According to LAK on r2SCAN geometries, a Zn atom (bonded to 4 O; 3.43 Å from the defect) at an O vacancy holding one H (charge -1; as H on metal; the missing O was bonded to 3 In and 1 Zn; nearest metals Zn at 1.8 Å, In at 2.2 Å, In at 2.7 Å, In at 2.8 Å and In at 3.4 Å) in amorphous mixed oxide of indium, gallium and zinc in the atomic proportions 2:1:1 (remark: such values missed their lab check; a learned potential made the glass; it may ionize in a larger cell; metals trap two of the electrons, and in HSE06 such forms are almost never as stable as charge +1) has a zinc-67 quadrupolar coupling C_Q of 25.2 MHz.
According to transition-state theory on r2SCAN+rVV10, tetrakis(dimethylamido)hafnium adsorbed on H-covered Si0.5Ge0.5(100)-(2×1) in which both atoms of every dimer carry one H each (1.22 nm² periodic slab, gas held at 10 Pa) (remark: not checked against measurements; one random arrangement of the alloy) has a log10 of the equilibrium fractional coverage of the molecular (non-dissociated) precursor state at 250 °C, ignoring its reactions of -9.2.
At the r2SCAN with spin–orbit coupling + Boltzmann transport with a constant mean free path level, SrCd2Ga2 (space group I4/mmm, No. 139) (geometry optimized at the r²SCAN level) (remark: not checked against measurements) shows a transverse orbital magnetoresistance Δρ/ρ at Bλ = 100 T nm (averaged over three axes) of 0.85 %, a transverse orbital magnetoresistance Δρ/ρ at Bλ = 1000 T nm (averaged over three axes) of 29 %, a longitudinal Lorentz-force magnetoresistance Δρ/ρ_0 (three-axis mean, B × mean free path = 100 T nm) of 0.26 % and a longitudinal Lorentz-force magnetoresistance Δρ/ρ_0 (three-axis mean, B × mean free path = 1000 T nm) of 8.6 %.
At the LAK + Boltzmann transport with a constant mean free path level, LiPtIn2 (space group Fm-3m, No. 225) (geometry optimized at the r²SCAN level) (remark: the same calculation in r2SCAN missed its lab check) shows a n_H(295 K) from the magnitude of the mean Hall coefficient of 2.51 ×10²² cm⁻³ and a Hall-effect mobility at 295 K per nm of carrier mean free path of 2.08 cm²/Vs.
At the r2SCAN+rVV10 level, the reaction O-AlEt2* → O-AlHEt* + CH2=CH2 (β-hydride elimination; following O-H* + AlEt3 → O-AlEt2* + C2H6; the grafted Al is bonded to one O and one OH of the surface) on hydroxylated α-cristobalite SiO2(101) with 4.9 single silanols per nm² (1.63 nm² surface cell) (remark: not checked against measurements) shows an activation energy of 2.01 eV and a ΔE‡_rev (adsorbed products) of 0.52 eV.
According to ωB97M-V//ωB97X-D3(BJ), gaseous Cr(CO)6 (name: hexacarbonylchromium) (remark: far from the other functionals; the double hybrid and the other functionals disagree; may be wrong, to judge by measurements) has an adiabatic ionization energy of 7.75 eV.
According to HSE06 ΔSCF, an O atom (bonded to 2 Si at 1.62 to 1.65 Å with an angle of 139°; 3.3 Å from the defect's centre; 0.6 Å into the amorphous SiO2 from the Si/SiO2 interface at the channel's lower face) at a Si dangling bond (backed by three Si, a centre of the Pb family) (charge 0; spin moment 1 μB; 0.9 Å into the Si from the Si/SiO2 interface at the channel's lower face) in a stack of HfO2/SiO2 bilayer on (110) silicon (remark: atoms' shifts narrowly missed their lab check; one small model of the interface; the mean of any spin-split line) has an O 1s XPS peak shift on the binding-energy scale, measured from the mean position inside the defect-free amorphous SiO2 covering the top of the channel of -0.80 eV.
At the LDA level, SrGeO3 perovskite (I4/mcm, cell relaxed at zero pressure, pseudocubic frame with a ≤ b ≤ c) (remark: not checked against measurements; its symmetry isn't settled) shows a mean metal–anion–metal bridging angle between octahedra of 174.3 °.
At the PBEsol level, GaN, layered hexagonal, buckling suppressed by constraint, Lu dopant on 8.33% of cation sites (lattice-matched in plane to wurtzite (0001), biaxially strained by +3%, one SQS supercell (Ga44Lu4N48)) (remark: the same calculation in HSE06 missed its lab check) shows a calculated energy gap (counting any defect levels) of 1.39 eV.
According to r2SCAN+rVV10, tricarbonyl(1,3-cyclohexadiene)ruthenium adsorbed on a full inhibitor layer of bis(dimethylamino)dimethylsilane (bound by SiMe2(NMe2)2 → SiC4H12N* + C2H6N*; 1.1 per nm²), less one molecule per cell, on bare TiN(100) (1.78 nm² cell) has a shortest O–Ti distance between the molecule and the surface (O in the molecule, Ti in the surface) of 2.40 Å, a vertical distance of the precursor's Ru above the undisturbed layer's highest heavy atom of 1.2 Å and an adsorbate net charge from Bader analysis of -0.18 e.
According to r2SCAN-D4//ωB97X-D3(BJ), gaseous AsF2⁻ (singlet, anion of: arsenic difluoride) has a ΔE(singlet → triplet) excluding zero-point energy of 0.22 eV.
At the r2SCAN level, Cu (fcc) sigma-7 (321)[-111] symmetric tilt grain boundary with Cl solute (area per solute atom of 0.96 nm²) (remark: not checked against measurements) shows a free surface segregation energy E_seg (bulk Cu substitutional reference, as-cleaved solute site, exothermic negative) of -3.62 eV.
According to r2SCAN+rVV10, the etch step (*Ge)GeCl3 + Cl(g) → *Ge• + GeCl4(g) (Cl• breaking the last Ge-Ge back bond; once the site has reacted with 2 Cl2) on Ge(100)-(2×1):Cl with one Cl on each dimer atom (1.28 nm² surface cell) (remark: this method missed its lab check on barriers; includes the strain of a crowded layer; semilocal DFT tends to lower or remove radicals' barriers) has an E(TS) − E(adsorbed state) of 0.31 eV, a barrier for the reverse step, starting from the adsorbed products of 3.50 eV and an effective activation energy E_a,eff (largest uphill climb from any state to a later one, desorption included) of 0.34 eV.
At the r2SCAN+rVV10 level, the etch reaction ZnCl2(s) + C2H6(g) → ZnCl(C2H5)(g) + HCl(g) of bulk ZnCl2 (space group Pna21) shows an overall reaction energy per atom removed of 3.08 eV.
According to LC-ωPBE-D3(BJ)/SMD//B3LYP-D4 with no outer waters, the aqueous equilibrium [Zn(H2O)6]²⁺ + C2H2O2S²⁻ ⇌ [Zn(C2H2O2S)(H2O)4] + 2 H2O (ligand, in any protonation state: thioglycolate) (remark: the same calculation in ωB97M-V/SMD missed its lab check; the method's mean absolute error on like measurements is 8.8 log units) has a log K for binding at 25 °C of 24.6.
At the HSE06 level, a defect pair of a P-on-Si substitution and a C-on-N substitution (PSi–CN) in beta-Si3N4 (space group P6_3/m, No. 176) (charge +1, spin 1/2, on the N site with 3 Si at a mean 1.73 Å, about Cs symmetry, nucleus: N with 1 P at 1.66 Å and 2 Si at 1.78 Å, 2.77 Å from the atom with the most spin, mean of 2 alike) shows a smallest-magnitude principal value of the ¹⁴N hyperfine tensor of 2.24 MHz, an intermediate-magnitude principal value of the ¹⁴N hyperfine tensor of 2.33 MHz, a largest-magnitude principal value of the ¹⁴N hyperfine tensor of 6.12 MHz and a core-polarization correction to the ¹⁴N Fermi-contact hyperfine coupling of -0.99 MHz.
At the HSE06-D3(BJ)//r2SCAN+rVV10 level, the reaction Hf(NMe2)4 → HfC8H24N4(H)* (in which the surface's O-H bond parts, with what it took from the surface in brackets; Hf(NMe2)4 = tetrakis(dimethylamido)hafnium) at a full inhibitor layer of butylphosphonic acid (bound by BuPO3H2 + OH* → PC4H10O3* + H2O; 3.3 per nm²), less one molecule per cell, on amorphous HfO2 with 6.7 OH/nm² (1.19 nm² supercell) (remark: not checked against measurements; one patch of a glass that a learned potential made) shows a reaction energy from the separated reactants to the adsorbed products of -1.65 eV.
According to r2SCAN+rVV10, AlCl3 adsorbed on bare anatase TiO2(101) (coverage 0.86 per nm², intact) has a net QTAIM charge of the adsorbate of 0.11 e and a ΔE_vac on adsorption of 0.76 eV.
At the B3LYP-D4/C-PCM level, Ge–O bond rupture in GeH3-OH on reaction with H3PO4 in aqueous medium (plus 3 explicit H2O, etchant conc. 1 M, proceeding associatively) (remark: this method missed its lab check) shows a G(top) − G(bottom) at 25 °C for the two points that set the ωB97M-V barrier of 50.9 kJ mol⁻¹.
According to scalar-relativistic Hartree-Fock, an isolated neutral P–Co atom pair (zero of energy at infinitely separated atoms, lowest electronic state obtained) (remark: not checked against measurements) has an interaction energy at a separation of 1.1 Å of 38.62 eV, an interaction energy at a separation of 1.2 Å of 25.57 eV, an interaction energy at a separation of 1.3 Å of 17.37 eV, an interaction energy at a separation of 1.4 Å of 12.05 eV, an interaction energy at a separation of 1.5 Å of 8.550 eV and an interaction energy at a separation of 1.6 Å of 5.895 eV.
At the r2SCAN+rVV10 level, a 3-atom Ru cluster on Si(100)-(2×1), with one F on each dimer atom (lowest form found, including any reaction with the surface) (remark: an atom lies within the surface; it reacts with the surface, and a lower structure may well be missing) shows a minimum intra-cluster Ru-Ru bond length of 2.83 Å, a nearest-neighbor distance to a surface Si atom of 2.31 Å, a net Bader charge of the cluster of -2.52 e, a Hirshfeld-partitioned net spin moment on the supported cluster of 0.0 μB and a metal–support adhesion energy of the whole cluster, with the free cluster held in its adsorbed shape (positive if bound) of 12.42 eV.
At the CCSD(T)//ωB97X-D3(BJ) level, the silylation channel of the gas-phase ScBr3 + Si2H6 reaction leading to Sc(SiH3)Br2 + SiH3Br (remark: not checked against measurements; the saddle lies below the separated products; its basis overbinds saddles with such heavy atoms, so the barrier is probably too low) shows an enthalpy of the singlet transition state relative to the separated reactants at 298 K of 95.2 kJ mol⁻¹.
At the LAK + Boltzmann transport level, fcc Ir(111) with a single Ta adatom per supercell (slab supercell with a 102 Å² surface area per side) (remark: the same calculation in r2SCAN missed its lab check) shows a fraction of drift momentum lost in surface scattering, 1 - p (0 if specular) of 0.728, a dρ/d(1/t) per surface in the thick-film limit of 4.31 μΩ cm nm, a cross section for diffuse scattering per defect of 25.6 Å² and an excess ρ·t over the clean surface for a normalized defect density of 1 nm⁻² of 1.52 μΩ cm nm.
According to rev-vdW-DF2, the reaction cyclo[C(CH2CH3)(SiCl2)CHCHCHCH]* → cyclo[C(CH2CH3)(SiCl)CHCHCHCH]* + Cl* on Ni-terminated δ-Ni2Si(100) (axes b < a < c) (remark: not checked against measurements) has a surface reaction energy ΔE, each adsorbate in its own cell of -0.02 eV.
At the CCSD(T)//ωB97X-D3(BJ) level, the gas-phase protolysis MoO2I2 + N2H4 → MoO2(NH2NH)I + HI (remark: the same calculation in ωB97M-V missed its lab check on activation energies; its basis overbinds saddles with such heavy atoms, so the barrier is probably too low) shows an enthalpy of the singlet transition state for step 1 of 2 relative to the separated reactants at 298 K of 0.0 kJ mol⁻¹.
According to RPBE//rev-vdW-DF2, the reaction NH3* + I* → NH2* + HI* on the Rh(111) surface (remark: only an estimate, as no saddle converged) has an activation barrier from reactants adsorbed at infinite separation of 2.66 eV.
According to PBEsol on HSE06 geometries, Al on Si's site next to interstitial H in Si2N2O (space group Cmc21) (charge -1, spin 1/2, about C1 symmetry, nucleus: Si with 1 O at 1.62 Å and 3 N at 1.71 to 1.73 Å, 2.89 Å from the atom with the most spin) (remark: this charge is never the stable one) has a Voronoi spin population of the atom of 0.000 electrons.
According to r2SCAN, an O atom (bonded to 2 In and 2 Zn; 3.19 Å from the defect) at an O vacancy holding two H (charge 0; as two H on metals; the missing O was bonded to 2 In, 1 Ga and 1 Zn; nearest metals In at 1.8 Å, Ga at 2.1 Å, Zn at 2.4 Å, In at 2.4 Å and In at 3.4 Å) in amorphous In-Ga-Zn oxide (In:Ga:Zn = 2:3:1) (remark: such values missed their lab check; a learned potential made the glass) has a NQCC C_Q for ¹⁷O of 1.56 MHz and a η (EFG) of 0.43.
According to ωB97M-V/SMD//B3LYP-D4, the breaking of the Si-N bond by OH⁻(aq) in SiN_x modeled as the cluster SiF3-N(SiH3)2 (plus 3 explicit H2O, etchant conc. 1 M, proceeding associatively) (remark: this method missed its lab check; the change with temperature is unreliable; ωB97M-V's Si-N barriers are far below those from measured etch rates) has a Δ‡G at 80 °C (greatest increase from the reactants or any preceding local minimum) of 86.8 kJ mol⁻¹ and a log10 of the reaction rate per bond in 1/s from the Eyring equation at 80 °C with 1 M etchant of 0.0.
At the PBE0-D3(BJ)//ωB97X-D3(BJ) level, the gas-phase dissociative electron attachment e⁻ + BF3(OMe2) → BF2(OMe2)⁻ (as loosely held pieces) + F (remark: not checked against measurements) shows a thermodynamic threshold energy at 0 K of 6.45 eV.
At the PBEsol on r2SCAN geometries level, an extra Ti atom in amorphous W4N (relaxed from the largest voids, mean over sites) (remark: the same calculation in r2SCAN missed its lab check; a learned potential made the glass; other atoms move most in some hops; some hops don't start from their lowest state; some hops end in hardly any well; the glass settled further at some sites; single hops understate the barrier to diffusion) shows a smallest single-jump activation barrier of 1.91 eV and a solution energy at the transition state of the lowest-barrier hop (bulk Ti reference) of 1.51 eV.
According to LAK on r2SCAN geometries, an O atom (bonded to 2 In and 1 Zn; to 2 In, 1 Ga and 1 Zn without the defect; 2.94 Å from the defect) at an O vacancy (charge 0; the missing O was bonded to 1 In and 1 Ga; nearest metals In at 1.6 Å, Ga at 1.6 Å, In at 3.2 Å, Zn at 3.6 Å and Ga at 3.8 Å) in low-density amorphous InGaZnO4 (4.75 g/cm³) (remark: such values missed their lab check; a learned potential made the glass) has a NQCC C_Q for ¹⁷O of 3.61 MHz.